{"formula": "diamond cubic silicon", "sg": "Fd-3m", "xc": "rSCAN", "GH [GPa]": 69.77, "Hill Young's modulus EH [GPa]": 168.9, "elastic modulus C11 [GPa]": 169.1, "elastic modulus C12 [GPa]": 61.13, "elastic modulus C44 [GPa]": 82.83, "Poisson's ratio (Voigt–Reuss–Hill average)": 0.210, "experiment": "shear modulus 66.7 GPa (298 K, Voigt-Reuss-Hill average), Young's modulus 163 GPa, C11 167.5 GPa (298 K), C12 63.5 GPa (single crystal, fitted to measured unstressed surface wave velocities, acoustic microscopy SAW velocities), C44 79.6 GPa (diamond, single crystal, pure), Poisson's ratio 0.223"}
{"formula": "CsYZnTe3", "sg": "Cmcm", "xc": "PBE", "GH [GPa]": 9.53, "Hill Young's modulus EH [GPa]": 24.25, "Poisson's ratio (Voigt–Reuss–Hill average)": 0.272, "longitudinal wave speed cL in a polycrystal [km/s]": 2.484, "S-wave velocity of the polycrystalline material [km/s]": 1.391, "elastic-constant Debye temperature TD [K]": 137.6}
{"formula": "ZrOTe", "sg": "P213", "xc": "PBE", "GH [GPa]": 37.38, "Hill Young's modulus EH [GPa]": 100.7, "elastic modulus C11 [GPa]": 144.6, "elastic modulus C12 [GPa]": 92.10, "elastic modulus C44 [GPa]": 47.35, "Poisson's ratio (Voigt–Reuss–Hill average)": 0.347}
{"formula": "In2TeS2", "sg": "Imm2", "xc": "PET-OMAD-S (machine-learned potential)", "GH [GPa]": 7.74, "Hill Young's modulus EH [GPa]": 20.95, "largest normal-mode wavenumber at the simulation cell's Brillouin-zone center [cm-1]": 282.2, "energy relative to the composition-weighted average of In2Te3 and In2S3 in their Imm2 forms [meV atom⁻¹]": 11.78}
{"formula": "Na4Bi3SbSe8", "sg": "R-3m", "xc": "MACE-MPA-0 (machine-learned potential)", "GH [GPa]": 19.06, "Hill Young's modulus EH [GPa]": 48.24, "largest normal-mode wavenumber at the simulation cell's Brillouin-zone center [cm-1]": 177.0, "energy relative to the composition-weighted average of NaBiSe2 and NaSbSe2 in their Fd-3m forms [meV atom⁻¹]": -1.590}
{"formula": "Hf4CN2", "sg": "I4/mmm", "xc": "PET-OMat-S (machine-learned potential)", "GH [GPa]": 121.6, "Hill Young's modulus EH [GPa]": 305.6, "elastic modulus C11 [GPa]": 411.1, "elastic modulus C12 [GPa]": 117.5, "elastic modulus C13 [GPa]": 114.0, "elastic modulus C33 [GPa]": 370.4}
{"formula": "tantalum niobium nitride (Ta5NbN6)", "sg": "P-62m", "xc": "PET-MAD-S 1.6 (machine-learned potential)", "GH [GPa]": 179.4, "Hill Young's modulus EH [GPa]": 442.7, "elastic modulus C11 [GPa]": 496.7, "elastic modulus C12 [GPa]": 203.3, "elastic modulus C13 [GPa]": 117.5, "elastic modulus C33 [GPa]": 623.6}
{"formula": "CaLaCu4Ge4", "sg": "C2/m", "xc": "PET-OMAD-S (machine-learned potential)", "GH [GPa]": 41.58, "Hill Young's modulus EH [GPa]": 107.7}
{"formula": "ordered W0.5Mo0.5Pt", "sg": "Pmm2", "xc": "MACE-MPA-0 (machine-learned potential)", "GH [GPa]": 135.9, "Hill Young's modulus EH [GPa]": 355.8, "Poisson's ratio (Voigt–Reuss–Hill average)": 0.309}
{"formula": "InGa2AlP3Sb", "sg": "Pm", "xc": "MACE-MPA-0+D3(BJ) (machine-learned potential)", "GH [GPa]": 29.07, "Hill Young's modulus EH [GPa]": 76.85, "largest normal-mode wavenumber at the simulation cell's Brillouin-zone center [cm-1]": 421.3, "energy relative to the composition-weighted average of In3AlP3Sb and Ga3AlP3Sb in their R3m forms [meV atom⁻¹]": 21.02, "Poisson's ratio (Voigt–Reuss–Hill average)": 0.322, "Vickers hardness (empirical model) [GPa]": 4.389}
{"formula": "Ga6AsP3Sb2", "sg": "P1", "xc": "PET-OMat-S (machine-learned potential)", "GH [GPa]": 39.17, "Hill Young's modulus EH [GPa]": 96.34, "largest normal-mode wavenumber at the simulation cell's Brillouin-zone center [cm-1]": 342.9, "energy relative to the composition-weighted average of Ga3As2Sb and Ga3P2Sb in their Imm2 forms [meV atom⁻¹]": 1.756}
{"formula": "In4GaP5", "sg": "Imm2", "xc": "PET-OMat-S (machine-learned potential)", "GH [GPa]": 33.66, "Hill Young's modulus EH [GPa]": 85.31, "Poisson's ratio (Voigt–Reuss–Hill average)": 0.267, "Vickers hardness (empirical model) [GPa]": 5.083}
{"formula": "Cd2Zn3S3Se2", "sg": "R3m", "xc": "Stillinger-Weber (force field)", "GH [GPa]": 36.64, "Hill Young's modulus EH [GPa]": 94.19, "elastic modulus C11 [GPa]": 122.1, "elastic modulus C12 [GPa]": 46.77, "elastic modulus C13 [GPa]": 46.68, "elastic modulus C33 [GPa]": 134.7}
{"formula": "Zn2SnGeN4", "sg": "Pc", "xc": "PET-OMAD-S+D3(BJ) (machine-learned potential)", "GH [GPa]": 76.81, "Hill Young's modulus EH [GPa]": 199.2, "Poisson's ratio (Voigt–Reuss–Hill average)": 0.297, "longitudinal wave speed cL in a polycrystal [km/s]": 6.403, "S-wave velocity of the polycrystalline material [km/s]": 3.441, "elastic-constant Debye temperature TD [K]": 498.2}
{"formula": "Al2InNP2", "sg": "Pm", "xc": "MACE-MPA-0 (machine-learned potential)", "GH [GPa]": 37.68, "Hill Young's modulus EH [GPa]": 99.50, "largest normal-mode wavenumber at the simulation cell's Brillouin-zone center [cm-1]": 585.9, "energy relative to the composition-weighted average of In3NP2 and Al3NP2 in their Pm forms [meV atom⁻¹]": 36.12, "Poisson's ratio (Voigt–Reuss–Hill average)": 0.320, "Vickers hardness (empirical model) [GPa]": 5.690}
{"formula": "tantalum hafnium niobium carbide (Ta3HfNbC5)", "sg": "Cm", "xc": "MACE-MPA-0 (machine-learned potential)", "GH [GPa]": 67.95, "Hill Young's modulus EH [GPa]": 188.2, "largest normal-mode wavenumber at the simulation cell's Brillouin-zone center [cm-1]": 575.5, "energy relative to the composition-weighted average of Ta3Nb2C5 and Ta3Hf2C5 in their Cm forms [meV atom⁻¹]": 1.397, "Poisson's ratio (Voigt–Reuss–Hill average)": 0.384, "longitudinal wave speed cL in a polycrystal [km/s]": 5.467}